AuSb3Ti5 in P6_3/mcm, hexagonal by r²SCAN -> reflectance (450 nm) 39 %, reflectance (550 nm) 44 %, reflectance (633 nm) 50 %, reflectance (650 nm) 52 %
BCo3Hf in Pm-3m, cubic by r²SCAN -> reflectance (450 nm) 52 %, reflectance (550 nm) 53 %, reflectance (633 nm) 49 %, reflectance (650 nm) 51 %
BaSr2CaRh in P4/mmm by r²SCAN -> reflectance (450 nm) 55 %, reflectance (550 nm) 46 %, reflectance (633 nm) 46 %, reflectance (650 nm) 46 %
Hf2ZrAlN in Cmcm by r²SCAN -> reflectance (450 nm) 46 %, reflectance (550 nm) 48 %, reflectance (633 nm) 48 %, reflectance (650 nm) 48 %